H$_{3}$PO$_{4}$-mediated water attack that cleaves the Si–O bond of Si(OSiH$_{3}$)$_{2}$(CH$_{3}$)-OSiH$_{3}$ (a molecular model of a low-κ organosilicate) in aqueous solution (extra explicit waters: 3, etchant: 1 M, mechanism: associative) was studied in r²SCAN-D4/SMD//B3LYP-D4 (remark: this method missed its lab check; the change with temperature is unreliable), where its log10 of the Eyring rate per bond in s⁻¹ (80 °C, 1 mol/L of etchant) equals -4.3 and its log10 of the Eyring rate per bond in s⁻¹ (160 °C, 1 mol/L of etchant) equals -3.1. the aqueous-phase hydrolysis of the Si-O linkage by H$_{3}$O⁺ in the SiF$_{3}$-OSi(OSiH$_{3}$)$_{3}$ cluster representing SiO$_{2}$ (extra explicit waters: 3, etchant: 1 M, mechanism: associative) was studied in ωB97M-V/C-PCM//B3LYP-D4 (remark: this method missed its lab check; the change with temperature is unreliable; probably too high, as the hydronium must stay beside the bond), where its log10 of the Eyring rate per bond in s⁻¹ (80 °C, 1 mol/L of etchant) equals -2.3 and its log10 of the Eyring rate per bond in s⁻¹ (160 °C, 1 mol/L of etchant) equals -1.7. the reaction in water in which peracetic acid oxidizes the Si–Si bond of SiH$_{2}$(OH)–SiH$_{2}$SiH$_{3}$ (a molecular model of silicon) (extra explicit H2O: 3, etchant: 1 mol/L, reaction type: multistep oxidation) was studied in r²SCAN-D4/SMD//B3LYP-D4 (remark: this method missed its lab check; the change with temperature is unreliable), where its log10 of the Eyring rate per bond in s⁻¹ (80 °C, 1 mol/L of etchant) equals 2.3. Within ωB97M-V/C-PCM//B3LYP-D4, the aqueous cleavage of the Si-O bond of SiF2-O in the ring SiF2O(SiH2O)4 (a cluster model of SiO2) by acid hydrolysis with H3O⁺ (extra explicit waters: 3, etchant: 1 M, mechanism: associative) (remark: this method missed its lab check; the change with temperature is unreliable; probably too high, as the hydronium must stay beside the bond) is found to have a log10 of the Eyring rate per bond in s⁻¹ (80 °C, 1 mol/L of etchant) of -2.5 and a log10 of the Eyring rate per bond in s⁻¹ (160 °C, 1 mol/L of etchant) of -1.7. Within PBE0-D3(BJ)/SMD//B3LYP-D4, the Si-O bond-breaking step in wet etching of low-k SiCOH (modeled by the Si(CH$_{3}$)$_{3}$-OSiH$_{3}$ cluster) by aqueous NH$_{2}$O⁻ (extra explicit waters: 3, etchant: 1 M, mechanism: associative) (remark: this method missed its lab check; the change with temperature is unreliable) is found to have a log10 of the Eyring rate per bond in s⁻¹ (80 °C, 1 mol/L of etchant) of 1.7. hydrolytic Si–Cl scission in SiCl(OH)$_{2}$-Cl by H$_{3}$O⁺ under acidic aqueous conditions (extra explicit waters: 3, etchant: 1 M, mechanism: associative) was studied in LC-ωPBE-D3(BJ)/SMD//B3LYP-D4 (remark: this method missed its lab check; the change with temperature is unreliable; probably too high, as the hydronium must stay beside the bond), where its log10 of the Eyring rate per bond in s⁻¹ (80 °C, 1 mol/L of etchant) equals 0.7 and its log10 of the Eyring rate per bond in s⁻¹ (160 °C, 1 mol/L of etchant) equals 1.1. the aqueous-phase reaction of HF$_{2}$⁻ with SiHF$_{2}$-SiH$_{3}$ (Si cluster model) that breaks the Si-Si bond (extra explicit waters: 3, etchant: 1 M, mechanism: associative) was studied in DLPNO-CCSD(T)/CBS//B3LYP-D4 plus ωB97M-V/SMD solvation (remark: this method missed its lab check; the change with temperature is unreliable), where its log10 of the Eyring rate per bond in s⁻¹ (80 °C, 1 mol/L of etchant) equals 0.9. the Si(GeH$_{3}$)F$_{2}$-GeH$_{3}$ + H$_{2}$O$_{2}$ reaction in water (Si–Ge bond oxidation, cluster model of SiGe) (extra explicit H2O: 3, etchant: 1 mol/L, reaction type: multistep oxidation) was studied in LC-ωPBE-D3(BJ)/SMD//B3LYP-D4 (remark: this method missed its lab check; the change with temperature is unreliable; ωB97M-V's barriers for Ge and SiGe are far above those from measured etch rates), where its log10 of the Eyring rate per bond in s⁻¹ (80 °C, 1 mol/L of etchant) equals -2.6. the oxidation of the Si-Si linkage in SiH$_{2}$(OH)-SiF$_{3}$ (a molecular model of silicon) in aqueous media with H$_{2}$O$_{2}$ as the oxidant (extra explicit H2O: 3, etchant: 1 mol/L, reaction type: multistep oxidation) was studied in LC-ωPBE-D3(BJ)/SMD//B3LYP-D4 (remark: this method missed its lab check; the change with temperature is unreliable), where its log10 of the Eyring rate per bond in s⁻¹ (80 °C, 1 mol/L of etchant) equals 1.2. Within r²SCAN-D4/SMD//B3LYP-D4, HF$_{2}$⁻-mediated Si–Si scission of SiH(GeH$_{3}$)(SiH$_{3}$)-SiH$_{3}$ (a cluster representing SiGe) in aqueous medium (extra explicit waters: 3, etchant: 1 M, mechanism: associative) (remark: this method missed its lab check; the change with temperature is unreliable) is found to have a log10 of the Eyring rate per bond in s⁻¹ (80 °C, 1 mol/L of etchant) of -5.8. Within LC-ωPBE-D3(BJ)/SMD//B3LYP-D4, the aqueous cleavage of the Si-Si bond of SiH2(OH)-SiH2CH3 (a cluster model of carbon-doped silicon) by HF (extra explicit waters: 3, etchant: 1 M, mechanism: associative) (remark: this method missed its lab check; the change with temperature is unreliable) is found to have a log10 of the Eyring rate per bond in s⁻¹ (80 °C, 1 mol/L of etchant) of -5.7. H$_{3}$O⁺-assisted cleavage of the Si–O bond by H$_{3}$PO$_{4}$ in water for the SiF$_{3}$-OSi(OH)$_{3}$ cluster model of SiO$_{2}$ (with 3 extra water molecules treated explicitly, 1 mol L⁻¹ preassembled etchant, via an associative pathway) was studied in PBE0-D3(BJ)/SMD//B3LYP-D4 (remark: this method missed its lab check; the change with temperature is unreliable), where its log10 of the Eyring rate per bond in s⁻¹ (80 °C, 1 mol/L of preassociated etchant) equals 3.2 and its log10 of the Eyring rate per bond in s⁻¹ (160 °C, 1 mol/L of preassociated etchant) equals 2.8. the aqueous cleavage of the Si-Si bond of Si(OSiH3)3-SiH3 (a cluster model of silicon under its native oxide) by HF (extra explicit waters: 3, etchant: 1 M, mechanism: associative) was studied in PBE0-D3(BJ)/SMD//B3LYP-D4 (remark: this method missed its lab check; the change with temperature is unreliable), where its log10 of the Eyring rate per bond in s⁻¹ (80 °C, 1 mol/L of etchant) equals -4.3. Within LC-ωPBE-D3(BJ)/SMD//B3LYP-D4, the aqueous cleavage of the Si-Si bond of Si(SiH3)(NH2)(OH)-SiH3 (a cluster model of silicon with nitrogen) by water (neat H₂O, associative path, 3 added explicit H₂O) (remark: this method missed its lab check; the change with temperature is unreliable) is found to have a log10 of the Eyring rate per bond in s⁻¹ (80 °C, in pure water) of 1.5 and a log10 of the Eyring rate per bond in s⁻¹ (160 °C, in pure water) of 1.9. Within LC-ωPBE-D3(BJ)/SMD//B3LYP-D4, the aqueous cleavage of the Si-O bond of Si(C2H5)(OH)2-OSiH3 (a cluster model of a low-k film or a silane's monolayer) by F⁻ (3 further explicit waters, etchant at 1 mol/L, associative path) (remark: this method missed its lab check; the change with temperature is unreliable) is found to have a log10 of the Eyring rate per bond in s⁻¹ (80 °C, 1 mol/L of etchant) of -0.6. the cleavage of the Si-N bond in Si(NH$_{2}$)$_{3}$-N(SiH$_{3}$)$_{2}$ (a Si3N4 model cluster) by aqueous F⁻ (extra explicit waters: 3, etchant: 1 M, mechanism: associative) was studied in LC-ωPBE-D3(BJ)/SMD//B3LYP-D4 (remark: this method missed its lab check; the change with temperature is unreliable; ωB97M-V's Si-N barriers are far below those from measured etch rates), where its log10 of the Eyring rate per bond in s⁻¹ (80 °C, 1 mol/L of etchant) equals -3.5. Within r²SCAN-D4/SMD//B3LYP-D4, the aqueous cleavage of the Si-Si bond of SiH2(OH)-Si(SiH3)2GeH3 (a cluster model of SiGe) by OH⁻ (3 further explicit waters, etchant at 1 mol/L, associative path) (remark: this method missed its lab check; the change with temperature is unreliable) is found to have a log10 of the Eyring rate per bond in s⁻¹ (80 °C, 1 mol/L of etchant) of 4.3. the aqueous cleavage of the Si-O bond of Si(OH)2-O in the ring Si(OH)2O(SiH2O)3 (a cluster model of SiO2) by acid hydrolysis with H3O⁺ (extra explicit waters: 3, etchant: 1 M, mechanism: associative) was studied in PBE0-D3(BJ)/SMD//B3LYP-D4 (remark: this method missed its lab check; the change with temperature is unreliable; probably too high, as the hydronium must stay beside the bond), where its log10 of the Eyring rate per bond in s⁻¹ (80 °C, 1 mol/L of etchant) equals -2.1 and its log10 of the Eyring rate per bond in s⁻¹ (160 °C, 1 mol/L of etchant) equals -1.3. Within DLPNO-CCSD(T)/CBS//B3LYP-D4 plus ωB97M-V/SMD solvation, the aqueous cleavage of the Si-O bond of Si(OSiH3)(OH)2-OSiH3 (a cluster model of SiO2) by HF (3 further explicit waters, etchant at 1 mol/L, associative path) (remark: this method missed its lab check; the change with temperature is unreliable) is found to have a log10 of the Eyring rate per bond in s⁻¹ (80 °C, 1 mol/L of etchant) of 1.2. Within LC-ωPBE-D3(BJ)/SMD//B3LYP-D4, the aqueous cleavage of the Si-N bond of SiF3-NHSi(OH)3 (a cluster model of silicon nitride) by HF2⁻ (3 further explicit waters, etchant at 1 mol/L, associative path) (remark: this method missed its lab check; the change with temperature is unreliable; ωB97M-V's Si-N barriers are far below those from measured etch rates) is found to have a log10 of the Eyring rate per bond in s⁻¹ (80 °C, 1 mol/L of etchant) of 8.0. the aqueous cleavage of the Ge-O bond of Ge(OH)2F-OSiH3 (a cluster model of SiGe's oxide) by H3PO4 (3 further explicit waters, etchant at 1 mol/L, associative path) was studied in ωB97M-V/C-PCM//B3LYP-D4 (remark: this method missed its lab check; the change with temperature is unreliable), where its log10 of the Eyring rate per bond in s⁻¹ (80 °C, 1 mol/L of etchant) equals 3.4 and its log10 of the Eyring rate per bond in s⁻¹ (160 °C, 1 mol/L of etchant) equals 3.0. the aqueous cleavage of the Ge-Si bond of GeH2(OH)-SiH3 (a cluster model of SiGe) by F⁻ (3 further explicit waters, etchant at 1 mol/L, associative path) was studied in DLPNO-CCSD(T)/CBS//B3LYP-D4 plus ωB97M-V/SMD solvation (remark: this method missed its lab check; the change with temperature is unreliable; ωB97M-V's barriers for Ge and SiGe are far above those from measured etch rates), where its log10 of the Eyring rate per bond in s⁻¹ (80 °C, 1 mol/L of etchant) equals -12.1. Within LC-ωPBE-D3(BJ)/SMD//B3LYP-D4, F⁻ attack on a GeH$_{2}$(SiH$_{3}$)-SiH$_{3}$ cluster representing SiGe with Ge–Si bond rupture in aqueous medium (microsolvated by 3 additional H2O, c(etchant) = 1 mol/L, direct path without an adduct) (remark: this method missed its lab check; the change with temperature is unreliable; ωB97M-V's barriers for Ge and SiGe are far above those from measured etch rates) is found to have a log10 of the Eyring rate per bond in s⁻¹ (80 °C, 1 mol/L of etchant) of -16.3. Within LC-ωPBE-D3(BJ)/SMD//B3LYP-D4, Si–O bond cleavage in the low-k organosilicate cluster model Si(CH$_{3}$)$_{3}$–OSiH$_{3}$ by F⁻ with NH$_{4}$⁺ in aqueous solution (with 3 extra water molecules treated explicitly, 1 mol L⁻¹ preassembled etchant, via an associative pathway) (remark: this method missed its lab check; the change with temperature is unreliable) is found to have a log10 of the Eyring rate per bond in s⁻¹ (80 °C, 1 mol/L of preassociated etchant) of -1.7.